| compound | space group | functional | remark | mixing enthalpy with respect to I4/mmm Sr2MoO4 and I4/mmm Sr2CrO4 [meV/atom] |
|---|---|---|---|---|
| Sr4CrMoO8 | Cmmm | DFT-r2SCAN | doubtful | -77.55 |